Computed values

## NbVRu2 (space group P4/mmm, No. 123)
HSE12s results
remark: without LO-TO splitting
highest zone-center phonon: 262 cm⁻¹

## V5Ge (space group Cmmm, No. 65)
PET-OMat-S (machine-learned potential) results
remark: without LO-TO splitting
highest zone-center phonon: 311 cm⁻¹

## Hf2TiTe6 (space group P-3m1, No. 164), +2% biaxial strain in the (0001) plane, other dimensions held
rVV10 results
remark: without LO-TO splitting
highest zone-center phonon: 217 cm⁻¹

## Ag2Al5 (space group C2/m, No. 12)
HSE06 hybrid DFT results
remark: without LO-TO splitting
highest zone-center phonon: 280 cm⁻¹

## HfSnO4 (space group I-4m2, No. 119), +1.6% biaxial strain in the (110) plane
r2SCAN meta-GGA results
remark: without LO-TO splitting
highest zone-center phonon: 727 cm⁻¹

## RhIn2 (space group Fm-3m)
PET-MAD-S 1.6 (machine-learned potential) results
remark: without LO-TO splitting
highest zone-center phonon: 160 cm⁻¹

## RbO2Cl (space group Cmcm, No. 63), +3.6% shear strain between [001] and [100]
DFT (PBEsol) results
remark: without LO-TO splitting
highest zone-center phonon: 804 cm⁻¹

## VMn2 (space group I4/mmm, No. 139)
DFT (PBEsol) results
remark: without LO-TO splitting
highest zone-center phonon: 344 cm⁻¹